At the r²SCAN level, Ca₃Ni₈Au intermetallic (R3m, rhombohedral) shows a states at Fermi level with spin-orbit coupling of 0.73 per eV per atom.
At the r²SCAN level, BaMgPt₂In intermetallic (I4̄m2, tetragonal) shows a field gradient Vzz (Ba) of 9.16 ×10²¹ V/m², a field gradient's asymmetry (Ba) of 0.00, a quadrupole coupling size (Ba) of 52.3 MHz, a highest NQR line (Ba) of 26.1 MHz, a field gradient Vzz (Mg) of 0.50 ×10²¹ V/m² and a field gradient's asymmetry (Mg) of 0.00.